Calculated properties

rev-vdW-DF2 predicts that the reaction CH2C* → CHC* + H* on Ir(111) precovered with 7.8 O per nm² (1.03 nm² cell) (remark: not checked against measurements) has a reaction energy E_rxn, non-interacting separate adsorbates of 1.27 eV.
DLPNO-CCSD(T)/CBS//B3LYP-D4 plus ωB97M-V/SMD solvation with no outer waters gives the aqueous equilibrium [Al(H2O)6]³⁺ + CH4N2O ⇌ [Al(CH4N2O)(H2O)5]³⁺ + H2O (ligand, in any protonation state: urea) (remark: the same calculation in ωB97M-V/SMD missed its lab check; the method's mean absolute error on like measurements is 9.5 log units) a log10 of the stability constant at 25 °C of 2.6.